We ran SG4 on TaNb2V3Mn6 (space group Cmmm, orthorhombic) and found that its density of states within about 0.4 eV of the Fermi level is 0.514 states/eV per atom and its energy of mixing from NbVMn2 and TaVMn2 in the P4/mmm structure is 0.339 meV/atom.